Calculated properties

crystal, space group, system, functional, remark, result, measured
RuNiCuAl2, I4mm, on the lattice of RuNiAgAl2, GGA-PBEsol, -, density of states N(E) averaged over approximately E_F ± 0.2 eV 0.573 states/eV per atom, -
NbMoS3Se, P3m1, -, GFN1-xTB (tight binding), -, volume 17.4 Å3/atom, -
Re3Co5, Pmm2, -1.2% biaxial strain in the (010) plane, GGA-PBEsol, -, largest Re–ligand distance in the first coordination shell 2.735 Å; strain perpendicular to the (010) plane 0.865 %, -
ordered AlP0.5Sb0.5, P3m1, -, GGA-PBEsol, without LO-TO splitting, highest optical phonon frequency at Γ 412 cm⁻¹, -
wurtzite aluminum antimonide, P6_3mc, -, HSE, -, computed band gap E_g 1.49 eV, "AlSb (phase not stated): band gap = 1.6 eV (indirect, approximate absorption edge, optical absorption)"
Mn2Fe2CoNi3, P4mm, -1.5% biaxial strain in the (001) plane, GGA-PBEsol, -, strain perpendicular to the (001) plane 1.571 %, -
Ruddlesden-Popper strontium orthotitanate, I4/mmm, "+1.5% biaxial strain in the (100) plane, other dimensions held", r²SCAN, -, computed E_g (direct) 2.572 eV, -
Ga7Te10, R32, -, HSE06@PBE, -, computed band gap E_g 1.60 eV, -